Computed values

Formula; System; Method; Remark; Result
free-standing HfO2 slab (parent phase: non-polar orthorhombic Pbcn, orientation: (100), cation layers: 5); indexed with a = 4.9 Å, b = 5.7 Å, c = 5.2 Å, no adsorbates; r²SCAN+rVV10; not checked against measurements; "γ_surf (mean of both faces) 2.35 J/m2; relative energy ΔE referenced to monoclinic P21/c bulk 990.4 meV per cation; parent bulk phase energy with the monoclinic (P21/c) bulk set to zero 120.4 meV per cation; size of the vacuum-level shift from one face to the other 0.00 eV"
β-silicon nitride; B replacing N, 2c (on the threefold axis) N site, neutral, B relaxed off the site, 1e20 defects/cm³, 300 K, relaxation-time approximation; PBEsol (partly with r²SCAN force constants) + T-matrix and Boltzmann transport; "the same calculation in r2SCAN missed its lab check; this method makes the pure crystal's conductivity far too high"; "phonon frequency at 50% cumulative lattice thermal conductivity 3.9 THz; phonon mean free path ℓ at which the normalised accumulated κ is 50% 280 nm"
Ni monomer on monolayer MoS2; -; r²SCAN+rVV10; this method missed its lab check on barriers; adatom migration barrier for hopping in the most favorable direction 0.907 eV
amorphous In-Zn oxide (In:Zn = 2:1); O atom (bonded to 3 In at 2.08 to 2.14 Å), defect-free, quenched sample 2; LAK on r²SCAN geometries; "such values missed their lab check; a learned potential made the glass"; oxygen-17 quadrupolar coupling C_Q 3.73 MHz